{"compound": "85TiO2–10BaO–5ZrO2 glass (mol%)", "method": "r2SCAN+rVV10", "remark": "a learned potential made the glass; this method failed its lab check; its conductivities tend to be low", "100 K thermal conductivity by the Allen-Feldman (AF) method [W m⁻¹ K⁻¹]": 0.471, "150 K thermal conductivity by the Allen-Feldman (AF) method [W m⁻¹ K⁻¹]": 0.690, "200 K thermal conductivity by the Allen-Feldman (AF) method [W m⁻¹ K⁻¹]": 0.849, "250 K thermal conductivity by the Allen-Feldman (AF) method [W m⁻¹ K⁻¹]": 0.964, "400 K thermal conductivity by the Allen-Feldman (AF) method [W m⁻¹ K⁻¹]": 1.15, "500 K thermal conductivity by the Allen-Feldman (AF) method [W m⁻¹ K⁻¹]": 1.21}
{"compound": "Zn20Sn20O60 glass", "method": "r2SCAN+rVV10", "remark": "a learned potential made the glass; this method failed its lab check; its conductivities tend to be low", "600 K thermal conductivity by the Allen-Feldman (AF) method [W m⁻¹ K⁻¹]": 0.947}
{"compound": "83ZrO2–17BaO glass (mol%)", "method": "r2SCAN+rVV10", "remark": "a learned potential made the glass; this method failed its lab check; its conductivities tend to be low", "600 K thermal conductivity by the Allen-Feldman (AF) method [W m⁻¹ K⁻¹]": 0.953}
{"compound": "87GeO2–13SiO2 glass (mol%)", "method": "r2SCAN+rVV10", "remark": "a learned potential made the glass; this method failed its lab check; its conductivities tend to be low", "100 K thermal conductivity by the Allen-Feldman (AF) method [W m⁻¹ K⁻¹]": 0.365, "150 K thermal conductivity by the Allen-Feldman (AF) method [W m⁻¹ K⁻¹]": 0.454, "200 K thermal conductivity by the Allen-Feldman (AF) method [W m⁻¹ K⁻¹]": 0.506, "250 K thermal conductivity by the Allen-Feldman (AF) method [W m⁻¹ K⁻¹]": 0.540, "400 K thermal conductivity by the Allen-Feldman (AF) method [W m⁻¹ K⁻¹]": 0.599, "500 K thermal conductivity by the Allen-Feldman (AF) method [W m⁻¹ K⁻¹]": 0.620}
{"compound": "78.4SnO2–18.6MgO–3.1Ga2O3 glass (mol%)", "method": "r2SCAN+rVV10", "remark": "a learned potential made the glass; this method failed its lab check; its conductivities tend to be low", "100 K thermal conductivity by the Allen-Feldman (AF) method [W m⁻¹ K⁻¹]": 0.430, "150 K thermal conductivity by the Allen-Feldman (AF) method [W m⁻¹ K⁻¹]": 0.587, "200 K thermal conductivity by the Allen-Feldman (AF) method [W m⁻¹ K⁻¹]": 0.698, "250 K thermal conductivity by the Allen-Feldman (AF) method [W m⁻¹ K⁻¹]": 0.776, "400 K thermal conductivity by the Allen-Feldman (AF) method [W m⁻¹ K⁻¹]": 0.899, "500 K thermal conductivity by the Allen-Feldman (AF) method [W m⁻¹ K⁻¹]": 0.937}
{"compound": "amorphous Ge25Ga22Te53", "method": "r2SCAN+rVV10", "remark": "a learned potential made the glass; this method failed its lab check; its conductivities tend to be low", "600 K thermal conductivity by the Allen-Feldman (AF) method [W m⁻¹ K⁻¹]": 0.165}
{"compound": "amorphous Ta56Ti44 oxide", "method": "r2SCAN+rVV10", "remark": "a learned potential made the glass; this method failed its lab check; its conductivities tend to be low", "100 K thermal conductivity by the Allen-Feldman (AF) method [W m⁻¹ K⁻¹]": 0.371, "150 K thermal conductivity by the Allen-Feldman (AF) method [W m⁻¹ K⁻¹]": 0.522, "200 K thermal conductivity by the Allen-Feldman (AF) method [W m⁻¹ K⁻¹]": 0.634, "250 K thermal conductivity by the Allen-Feldman (AF) method [W m⁻¹ K⁻¹]": 0.718, "400 K thermal conductivity by the Allen-Feldman (AF) method [W m⁻¹ K⁻¹]": 0.860, "500 K thermal conductivity by the Allen-Feldman (AF) method [W m⁻¹ K⁻¹]": 0.907}
{"compound": "67.9Al2O3–10.7Y2O3–21.4ZrO2 glass (mol%)", "method": "r2SCAN+rVV10", "remark": "a learned potential made the glass; this method failed its lab check; its conductivities tend to be low", "100 K thermal conductivity by the Allen-Feldman (AF) method [W m⁻¹ K⁻¹]": 0.491, "150 K thermal conductivity by the Allen-Feldman (AF) method [W m⁻¹ K⁻¹]": 0.746, "200 K thermal conductivity by the Allen-Feldman (AF) method [W m⁻¹ K⁻¹]": 0.939, "250 K thermal conductivity by the Allen-Feldman (AF) method [W m⁻¹ K⁻¹]": 1.08, "400 K thermal conductivity by the Allen-Feldman (AF) method [W m⁻¹ K⁻¹]": 1.32, "500 K thermal conductivity by the Allen-Feldman (AF) method [W m⁻¹ K⁻¹]": 1.40}
{"compound": "Zr0.54La0.46O1.493N0.185 glass", "method": "r2SCAN+rVV10", "remark": "a learned potential made the glass; this method failed its lab check; its conductivities tend to be low", "600 K thermal conductivity by the Allen-Feldman (AF) method [W m⁻¹ K⁻¹]": 0.922}
{"compound": "Hf0.88Ba0.12O0.92N0.64 glass", "method": "r2SCAN+rVV10", "remark": "a learned potential made the glass; this method failed its lab check; its conductivities tend to be low", "100 K thermal conductivity by the Allen-Feldman (AF) method [W m⁻¹ K⁻¹]": 0.371, "150 K thermal conductivity by the Allen-Feldman (AF) method [W m⁻¹ K⁻¹]": 0.492, "200 K thermal conductivity by the Allen-Feldman (AF) method [W m⁻¹ K⁻¹]": 0.585, "250 K thermal conductivity by the Allen-Feldman (AF) method [W m⁻¹ K⁻¹]": 0.654, "400 K thermal conductivity by the Allen-Feldman (AF) method [W m⁻¹ K⁻¹]": 0.768, "500 K thermal conductivity by the Allen-Feldman (AF) method [W m⁻¹ K⁻¹]": 0.803}
{"compound": "Hf0.76Y0.18La0.06O1.276N0.403 glass", "method": "r2SCAN+rVV10", "remark": "a learned potential made the glass; this method failed its lab check; its conductivities tend to be low", "100 K thermal conductivity by the Allen-Feldman (AF) method [W m⁻¹ K⁻¹]": 0.413, "150 K thermal conductivity by the Allen-Feldman (AF) method [W m⁻¹ K⁻¹]": 0.555, "200 K thermal conductivity by the Allen-Feldman (AF) method [W m⁻¹ K⁻¹]": 0.661, "250 K thermal conductivity by the Allen-Feldman (AF) method [W m⁻¹ K⁻¹]": 0.737, "400 K thermal conductivity by the Allen-Feldman (AF) method [W m⁻¹ K⁻¹]": 0.858, "500 K thermal conductivity by the Allen-Feldman (AF) method [W m⁻¹ K⁻¹]": 0.895}
{"compound": "42.6Al2O3–27.9HfO2–12.4La2O3–17.1TiO2 glass (mol%)", "method": "r2SCAN+rVV10", "remark": "a learned potential made the glass; this method failed its lab check; its conductivities tend to be low", "600 K thermal conductivity by the Allen-Feldman (AF) method [W m⁻¹ K⁻¹]": 1.14}